Simulation summary

DFT-PBEsol gives Mn3Sn2Se2 in R-3m a cell parameter a of 5.389 angstrom and a c-axis lattice parameter of 14.09 angstrom.
DFT-PBEsol predicts that a neutral Y vacancy in YAgZrS4 in Imma (28-atom cell) has a calculated maximum gap around the Fermi energy of 0.501 eV and a calculated energy of the lowest unoccupied state relative to the highest occupied state of 0.000 eV.